Calculated properties

w-AlN, Ni at the Al position (Ni_{Al}), charge -1, spin 1, about Cs symmetry, nucleus: Ni with 4 N at 2.01 to 2.03 Å, part of the defect and with the most spin
functional: PBEsol on HSE06 geometries
remark: transition-metal guests' couplings missed their lab check; the orbital term is left out, and may be large
⁶¹Ni anisotropic hyperfine coupling (A∥ − A_iso)/2: 14.3 MHz

rutile TiO₂ [P4₂/mnm, #136], Ni at the Ti position (Ni_{Ti}), charge -1, spin 1/2, about C2h symmetry, nucleus: Ni with 6 O at 1.91 to 2.05 Å, part of the defect and with the most spin
functional: r2SCAN on HSE06 geometries
remark: transition-metal guests' couplings missed their lab check; the orbital term is left out, and may be large
⁶¹Ni anisotropic hyperfine coupling (A∥ − A_iso)/2: -65.0 MHz